Simulation summary

Q: What does PBEsol give for MnFe3Ni12 [P4/mmm] (+1.6% biaxial strain in the (001) plane)?
A: The out-of-plane strain ε$_{⊥}$ for the (001) orientation is -1.803 %.

Q: What does PBEsol give for K$_{2}$SbNbO$_{6}$ [P4/mmm] (biaxial ε$_{∥}$ = -0.8%, (001) plane)?
A: The out-of-plane strain ε$_{⊥}$ for the (001) orientation is 0.279 %.

Task: estimate the PBE result for CaMnPb$_{2}$ [I-4m2] (biaxial ε$_{∥}$ = -1%, (001) plane).
Answer: out-of-plane strain ε$_{⊥}$ for the (001) orientation 1.337 %

Q: What does PBE give for RuFe$_{2}$Pd [P4/mmm] (biaxial ε$_{∥}$ = -1.6%, (001) plane) (remark: doubtful)?
A: The out-of-plane strain ε$_{⊥}$ for the (001) orientation is 2.463 %.